Calculated properties

180° domain wall of (100) orientation in ZrO₂ in its polar orthorhombic Pca2_1 structure, with the tetragonal pattern kept and the polar layers in register, strained across the polar axis by -3% along a and 0% along b by r2SCAN (remark: not checked against measurements) => domain wall energy density 180.3 mJ/m², energy barrier for collective wall migration by one step (O remains in its cation tetrahedron) 45.6 mJ/m², ΔP across the wall (O staying in its cation tetrahedron) 112.8 μC/cm2
180° domain wall of (110) orientation in Hf₀.₅Zr₀.₅O₂ in its polar orthorhombic Pca2_1 structure, with the tetragonal pattern kept and the polar layers in register, cations ordered in planes that alternate along c by r2SCAN (remark: not checked against measurements) => domain wall energy density 321.3 mJ/m², DW motion barrier, whole wall one step, O crossing the cation plane 609.5 mJ/m², polarization change across the domain wall, with oxygen crossing the cation plane 137.3 μC/cm2